{"compound": "yttrium aluminum nitride YAl₂N₃", "space_group": "No. 36", "system": "(110) slab, thickness t = 5.0 Å", "method": "DFT (PBEsol)", "ionization energy [eV]": 3.5}
{"compound": "B₂NP", "space_group": "No. 160", "system": "(112̄0) slab, thickness t = 4.3 Å", "method": "PET-OMAD-S (machine-learned potential)", "surface energy [J/m²]": 1.1}
{"compound": "Zr-Al-Pb compound Zr₄AlPb", "space_group": "No. 187", "system": "(112̄0) slab, thickness t = 5.0 Å", "method": "DFT (PBEsol)", "surface energy [J/m²]": 1.5}
{"compound": "MgZnCl4", "space_group": "C2/m", "method": "PET-OMAD-S+D3(BJ) (machine-learned potential)", "volume [Å³ per atom]": 20}
{"compound": "TiNiSi", "space_group": "F-43m", "method": "DFT (PBE)", "hole mass (harmonic mean over directions) [m_e]": 1.150}
{"compound": "SnMoS2Se2", "space_group": "Pm", "system": "sheet, 1 layer", "method": "PBE+D3(BJ)", "formation energy [eV per atom]": -0.3}
{"compound": "zinc cadmium mercury sulfide Zn₃CdHg₂S₆", "space_group": "No. 1", "method": "r2SCAN meta-GGA", "electron effective mass [electron masses]": 0.14}
{"compound": "In₄SbAs₃", "space_group": "No. 215", "method": "RPBE+D3", "remark": "doubtful", "highest zone-centre vibration of the computed cell [cm⁻¹]": 195.5}